Simulation summary

crystal; symmetry; system; theory; remark; result
Ir; Fm-3m; free-standing 1.09 nm thick (110) film, 8 atomic layers, 300 K, current along [001]; PBEsol on rescaled r²SCAN geometries; "not checked against measurements; a lower magnetic state may have been missed; functionals differ widely on its moments"; "ballistic conductance per width 19.6 G₀/nm; ballistic conductance per cross-sectional area 1.40 ×10¹⁵ S/m²; ratio to the bulk's ballistic conductance per area 0.682; ratio to the bulk's conductivity (at the same constant relaxation time) 0.375"
4H-SiC; -; Hf_C, 4H, C(h) site, q = +2, Hf off-site in an interstitial-vacancy-like geometry, no phonon-carrier scattering, n_def = 1e20 cm⁻³; HSE06 (partly with r²SCAN force constants) + T-matrix and Boltzmann transport; "the same calculation in r2SCAN missed its lab check on dopants that give free carriers; the defect's scattering is probably a little low; from a small supercell, whose images affect the defect strongly"; "mean phonon-defect scattering rate from the force-constant change alone (2 THz) 0.43 ns⁻¹; mean phonon-defect scattering rate from the force-constant change alone (3 THz) 2.5 ns⁻¹; mean phonon-defect scattering rate from the force-constant change alone (4 THz) 9.9 ns⁻¹; mean phonon-defect scattering rate from the force-constant change alone (6 THz) 140 ns⁻¹; mean phonon-defect scattering rate from the force-constant change alone (8 THz) 250 ns⁻¹; mean phonon-defect scattering rate from the force-constant change alone (12 THz) 240 ns⁻¹"
gas-phase oxidative addition Ru(chd)(CO)2 + Si2H6 → Ru(SiH3)2(chd)(CO)2; -; chd: 1,3-cyclohexadiene; ωB97X-D3(BJ); the path may end in a higher isomer of the product; "reaction entropy at 298 K and 1 bar -184.5 J/(mol K); zero-point contribution to the reaction enthalpy 12.1 kJ/mol"
reaction cyclo[CCCHCHCHCH]* → CHCHCHCHCC* on Si-terminated tetragonal WSi2(112); -; -; RPBE//rev-vdW-DF2; the surface itself rearranges; activation barrier from the adsorbed reactant 1.94 eV
NH2OH binding to [Cu(H2O)6]²⁺ in water (giving [Cu(NH2OH)(H2O)5]²⁺ + H2O); -; ligand, in any protonation state: hydroxylamine; ωB97M-V/C-PCM//B3LYP-D4 with no outer waters; the same calculation in ωB97M-V/SMD missed its lab check; log10 of the binding constant at 25 °C 4.7
α-cristobalite SiO2(101) with 4.9 F per nm²; -; etch step (*O)3SiF + CHF3(g) → (*O)2SiF2 + *OCHF2 (CHF3 breaking the Si-O back bond), 1.63 nm² cell; r²SCAN+rVV10; not checked against measurements; "adsorption energy before reaction (negative if bound) -0.28 eV; reaction energy (from the separated reactants to the product) 0.35 eV; reaction energy (from the separated reactants to the product, at the best site found) 0.28 eV"
SiO2 on the polar faces of 4H-SiC; -; "interstitial H (charge -1; 0.6 Å into the amorphous SiO2 from the interface at the Si face (0001) of 4H-SiC; nearest its centre are H at 0.0 Å, Si at 1.5 Å and O at 2.7 Å) in a stack"; PBEsol on HSE06 geometries; "atoms' shifts narrowly missed their lab check; one small model of the interface"; "initial-state Si 2p binding-energy shift caused by the defect (one atom 1.5 Å from the defect's centre) -0.90 eV; initial-state O 1s binding-energy shift caused by the defect (one atom 2.7 Å from the defect's centre) -0.36 eV; initial-state Si 2p binding-energy shift caused by the defect (one atom 2.7 Å from the defect's centre) -0.34 eV; initial-state C 1s binding-energy shift caused by the defect (one atom 2.7 Å from the defect's centre, the lower in value of 2 sorts there) -0.67 eV; initial-state C 1s binding-energy shift caused by the defect (one atom 2.7 Å from the defect's centre, the higher in value of 2 sorts there) 0.11 eV; initial-state C 1s binding-energy shift caused by the defect (one atom 2.8 Å from the defect's centre) -0.64 eV"
polar o-phase (Pca21) HfO2 (001) film with 6 layers of metal ions and vacuum on both sides; -; polar axis c, in-plane lattice relaxed, with areas as cut, with 1 × (OH⁻ added on the positive face and H⁺ added on the negative face) per 26 Å² cell; one-shot HSE06 on r²SCAN+rVV10 orbitals and geometries; "this method missed its lab check; sensitive to the arrangement of H; the k-mesh can miss a band edge"; "ionisation energy (from the bulk band edge, polarization's positive face) 7.63 eV; ionisation energy (from the bulk band edge, polarization's negative face) 7.50 eV"
aqueous [SnCl2(OH)3(H2O)]⁻; -; octahedral, singlet; B3LYP-D4/C-PCM with no outer waters; -; highest harmonic wavenumber 3812 cm-1
amorphous Al2O3 with 7.2 OH/nm²; -; "reaction [C6H6N]* + MoO2Br2 → Br* + [C6H6N]MoO2Br at a full inhibitor layer of aniline (bound by aniline + OH* → C6H6N* + H2O; 4.5 per nm²), cell footprint 1.11 nm², gas pressure set to 10 Pa"; transition-state theory on r²SCAN+rVV10; "not checked against measurements; from a constrained structure, not a true saddle; one patch of a glass that a learned potential made; the slab has a lower form; the top may be a constrained point on the way into the layer; with estimated vibrations"; "log10 of the net rate per site in s⁻¹, ignoring competing reactions (250 °C) -13.1; log10 of the net rate per site in s⁻¹, ignoring competing reactions (400 °C) -10.4; log10 of the net rate per site in s⁻¹, ignoring competing reactions (550 °C) -8.7"
amorphous InGaZnO4 with 6.9 OH groups/nm²; -; "F atom (bonded to B; one of 2 alike) of intact adsorbed BF3, at a coverage of 0.86/nm²"; PBEsol ΔSCF on r²SCAN+rVV10 geometries; "not checked against measurements; one small patch, and a learned potential made the glass; the surface is metastable, as it has a lower form; partly dissociated, with a bond stretched by over 18%; a bond of the surface opens"; core-level F 1s binding-energy shift (relative to F bonded to B in gaseous BF3) -4.03 eV
CsCl-type RhAl(110) with one surface Rh vacancy per cell; -; 100 Å² surface cell; LAK + Boltzmann transport; "the same calculation in r2SCAN missed its lab check on pure metals; a wider cell would probably scatter more"; "diffuseness 1 - p of electron scattering (share of drift momentum lost, 0 if specular) 0.249; added resistivity times thickness per surface of a thick film (averaged over current directions) 7.29 μΩ cm nm; added resistivity times thickness per surface of a thick film (current along [001]) 6.54 μΩ cm nm; added resistivity times thickness per surface of a thick film (current along [1-10]) 8.31 μΩ cm nm; diffuse-scattering cross-section per defect 15.0 Å²; rise in resistivity times thickness over the clean surface's, scaled to one defect per nm² 4.39 μΩ cm nm"
CCHCHCO adsorbed on the Rh(211) surface; -; -; optB88-vdW//rev-vdW-DF2; the same calculation in rev-vdW-DF2 missed its lab check; formation energy (against CH4(g), H2O(g) and H2(g)) 4.07 eV
buckled-dimer p(2×2) phase of the clean (100) face of germanium; -; reaction BCl3 → BCl2* + Cl*, slab cell with a surface area of 1.28 nm²; HSE06-D3(BJ)//r²SCAN+rVV10; not checked against measurements; reaction energy (from the separated reactants to the adsorbed products) -1.39 eV
Si2H6(ads) → SiH3SiH2(ads) + H(ads) on the Cu(111) surface; -; -; RPBE//rev-vdW-DF2; "an adsorbate has partly split; it probably has a faster way to split"; activation barrier from the adsorbed reactant 0.16 eV
vacancy of As beside a vacancy of As in free-standing monolayer arsenene (buckled honeycomb); -; -; rev-vdW-DF2; "depends on the cell's size; not checked against measurements"; binding energy (positive if they attract) (between neutral defects) 1.62 eV